DFT results

| Crystal | Case | Method | Remark | Result |
|---|---|---|---|---|
| an O vacancy near the interface of SiO2 on 4H-SiC(1-100) | 5.5 Å into the amorphous SiO2 from interface 1, at a site bonded to 2 Si | DFT-HSE06 | one site in one model | total spin magnetisation in charge state +1 1 μ_B; d_min(Si–Si) across the vacancy, q = +1 3.85 Å; Hirshfeld spin on the main spin-bearing atom, Si, q = +1 0.66 μ_B |
| one bromine atom on suspended defect-free monolayer 1H-WSe2 | where it lands | HSE06-D3(BJ) on r2SCAN+rVV10 geometries | - | total magnetic moment μ_tot (spin contribution) 1 μ_B; calculated Γ-point band gap (81-atom sheet supercell) 0.83 eV |
| O vacancy with 2 La in place of 2 Hf beside it near the interface of orthorhombic HfO2(100) on amorphous SiO2 | 0.3 Å into the orthorhombic HfO2 from interface 1 | DFT-HSE06 | one site in one model | total spin magnetisation in charge state +1 1 μ_B; Hirshfeld spin on the main spin-bearing atom, O, q = +1 0.77 μ_B |
| missing O atom near the interface of an Al2SiO5 film on GaN(0001) | 2.6 Å into the amorphous Al2SiO5 from interface 1, the Ga face, (0001), of GaN against Al2SiO5, at a site bonded to 2 Si | DFT-HSE06 | one site in one model | total spin magnetisation in charge state +1 1 μ_B; d_min(Si–Si) across the vacancy, q = +1 3.74 Å; Hirshfeld spin on the main spin-bearing atom, Si, q = +1 0.61 μ_B |
| sulfur vacancy with added NH near the interface of amorphous HfO2 on monolayer WS2 | 1.5 Å into the monolayer WS2 from interface 1 | HSE06+D3(BJ) | one site in one model; the passivant doesn't stay bonded at the defect | total spin magnetisation in charge state 0 0.00 μ_B |
| N vacancy near the interface of SiO2 on Si3N4 (model 2) | 4.9 Å into the amorphous Si3N4 from interface 2, at a site bonded to 3 Si | DFT-HSE06 | one site in one model | total spin magnetisation in charge state -2 1 μ_B; d_min(Si–Si) across the vacancy, q = -2 2.38 Å; Hirshfeld spin on the main spin-bearing atom, Si, q = -2 0.32 μ_B |
| missing O atom near the interface of a HfO2 film on GaN(0001) | 3.3 Å into the amorphous HfO2 from interface 1, the Ga face, (0001), of GaN against HfO2, at a site bonded to 4 Hf | DFT-HSE06 | one site in one model | total spin magnetisation in charge state 0 0.00 μ_B; d_min(Hf–Hf) across the vacancy, q = 0 3.07 Å |
| a Si vacancy with added 3 H near the interface of SiO2 on Si(001) (model 2) | 2.7 Å into the Si from interface 1 | DFT-HSE06 | one site in one model | total spin magnetisation in charge state -1 0.00 μ_B |
| an O vacancy near the interface of amorphous La2O3 on amorphous HfO2 | 0.5 Å into the amorphous HfO2 from interface 1, at a site bonded to 2 Hf + 2 La | DFT-HSE06 | one site in one model | total spin magnetisation in charge state -2 0.00 μ_B; d_min(Hf–Hf) across the vacancy, q = -2 3.14 Å |
| B replacing the dangling-bond Si (backed by two Si and one O) near Al2O3 on Si(001) | 0.6 Å into the Si from interface 1, the upper (001) face of Si against Al2O3 | DFT-HSE06 | one site in one model | total spin magnetisation in charge state 0 0.00 μ_B; nearest-neighbour distance of the B atom (B–O), q = 0 1.355 Å; IAO charge of the B atom, charge state 0 0.04 e |
| V_O near the a-Al2O3/1L-WSe2 interface | 2.5 Å into the amorphous Al2O3 from interface 2, at a site bonded to 3 Al | HSE06+D3(BJ) | one site in one model | total spin magnetisation in charge state +1 1 μ_B; d_min(Al–Al) across the vacancy, q = +1 2.82 Å; Hirshfeld spin on the main spin-bearing atom, Al, q = +1 0.39 μ_B |
| one Br atom on free-standing graphene with a divacancy rebuilt as three pentagons and three heptagons | at the transition state for passing through | HSE06-D3(BJ) on r2SCAN+rVV10 geometries | bonds of the sheet break open | total magnetic moment μ_tot (spin contribution) 1 μ_B |
| O on N's site with added H near the interface of Si3N4 on the polar faces of GaN | 1.4 Å into the GaN from interface 1, the Ga face, (0001), of GaN against Si3N4 | DFT-HSE06 | one site in one model | total spin magnetisation in charge state +1 1 μ_B; Hirshfeld spin on the main spin-bearing atom, Ga, q = +1 0.30 μ_B |
| near-interface O vacancy with added NH, for a-La2O3 on a-SiO2 | 1.8 Å into the amorphous La2O3 from interface 1 | DFT-HSE06 | one site in one model | total spin magnetisation in charge state +1 1 μ_B; Hirshfeld spin on the main spin-bearing atom, N, q = +1 0.74 μ_B |
| Si4O5N2 layer on Si(001) | Si dangling bond (backed by three Si, a centre of the Pb family) with Sb in place of the Si near the interface, 0.9 Å into the Si from interface 1 | DFT-HSE06 | one site in one model | total spin magnetisation in charge state 0 0.00 μ_B; nearest-neighbour distance of the Sb atom (Sb–Si), q = 0 2.507 Å; IAO charge of the Sb atom, charge state 0 -0.05 e |
| Zn-site Sn near the a-Al2O3/a-InGaZn4O7 interface | 0.3 Å into the amorphous Al2O3 from interface 2, at a site bonded to 3 O | DFT-HSE06 | one site in one model | total spin magnetisation in charge state +1 1 μ_B; nearest-neighbour distance of the Sn atom (Sn–O), q = +1 2.091 Å; IAO charge of the Sn atom, charge state +1 1.40 e; Hirshfeld spin on the main spin-bearing atom, Sn, q = +1 0.42 μ_B |
| interstitial O atom near the interface of SiO2 with GaN(1-100) | 0.5 Å into the amorphous SiO2 from interface 1, bonded to 2 Si at charge 0, bonded to 2 Si at charge -2 | DFT-HSE06 | one site in one model; the defect moves or rebonds away from this site | total spin magnetisation in charge state 0 0.00 μ_B; nearest-neighbour distance of the O atom (O–Si), q = 0 1.619 Å; IAO charge of the O atom, charge state 0 -0.90 e |
| free-standing 1H-WSe2 monolayer with one top-face Se monovacancy and a single H atom on the sheet | where it lands from above | HSE06-D3(BJ) on r2SCAN+rVV10 geometries | - | total magnetic moment μ_tot (spin contribution) 1 μ_B; calculated Γ-point band gap (80-atom sheet supercell) 1.19 eV |
| V_Se–C_Se vacancy–substitution complex, coplanar, in isolated monolayer 2H-MoSe2 | - | DFT-HSE06 | such sites, shapes and spins missed their lab check | total spin moment, charge state -1 1 μ_B; distance from C to the nearest Mo atom, charge state q = -1 1.97 Å; atomic charge of C by Bader partitioning, total charge -1 -0.98 e; distance from C to the nearest Mo atom, charge state q = -2 1.92 Å; atomic charge of C by Bader partitioning, total charge -2 -1.03 e |
| Ge dangling bond backed by Si_2Ge, with added Cl, in the interface region of SiO2 on a strain-relaxed Si0.5Ge0.5(001) substrate | 0.9 Å into the Si0.5Ge0.5 from interface 1 | DFT-HSE06 | one site in one model | total spin magnetisation in charge state 0 0.00 μ_B; nearest-neighbour distance of the Cl atom (Cl–Ge), q = 0 2.175 Å; IAO charge of the Cl atom, charge state 0 -0.27 e |
| a Si vacancy with added 2 H near the interface of pseudomorphic Si0.75Ge0.25 on Si(001) | 3.4 Å into the Si from interface 1 | DFT-HSE06 | one site in one model | total spin magnetisation in charge state +2 0.00 μ_B |
| O vacancy next to 2 N incorporated in place of 2 O near the interface of an amorphous SiO2 film on amorphous InGaZnO4 in model 2 | 2.3 Å into the amorphous InGaZnO4 from interface 1 | DFT-HSE06 | one site in one model; involves a charge at which two N have bonded as N2 or its anion; the defect moves or rebonds away from this site; its depth differs with its charge | total spin magnetisation in charge state +5 1 μ_B; Hirshfeld spin on the main spin-bearing atom, In, q = +5 0.51 μ_B |
| In on P's site near the interface of Al2O3 on In-terminated InP(001) | 4.7 Å into the InP from interface 2, the lower cation-terminated (001) face of InP against Al2O3, at a site bonded to 4 In | DFT-HSE06 | one site in one model | total spin magnetisation in charge state -1 1 μ_B; nearest-neighbour distance of the In atom (In–In), q = -1 2.675 Å; IAO charge of the In atom, charge state -1 -0.29 e; Hirshfeld spin on the main spin-bearing atom, In, q = -1 0.26 μ_B |
| Ga-site Mg near the a-HfO2/a-InGa3Zn2O8 interface | 0.5 Å into the amorphous InGa3Zn2O8 from interface 2, at a site bonded to 4 O | DFT-HSE06 | one site in one model | total spin magnetisation in charge state -1 0.00 μ_B; nearest-neighbour distance of the Mg atom (Mg–O), q = -1 1.985 Å; IAO charge of the Mg atom, charge state -1 1.66 e |